First-principles data

| Formula | Space group | System | Method | Remark | Change in unrelaxed cleavage energy per In atom with respect to the pristine crystal [eV] | Rigid-block cohesive strength estimated at the separation of maximum traction in r2SCAN [GPa] | Relative change in cohesive strength vs. the pure crystal (estimated at the r2SCAN peak-stress separation) [%] |
|---|---|---|---|---|---|---|---|
| Cu | Fm-3m | cleavage through a sheet of In on Cu sites in the (100) plane, 3.92 In per nm² or 1 per 4 primitive cells of the plane, neutral cell, cut between atomic planes 1.79 Å apart | r²SCAN+rVV10 on r²SCAN geometries | not checked against measurements | -0.92 | 21.7 | -14.1 |